Rh₅Al₃ (Cmmm) / PET-MAD-S 1.6 (machine-learned potential) / bulk modulus K 205 GPa
Mg₂ZrPbO₆ (R3), same cell size and shape as Mg₂ZrSnO₆ / PBEsol / bulk modulus K 163 GPa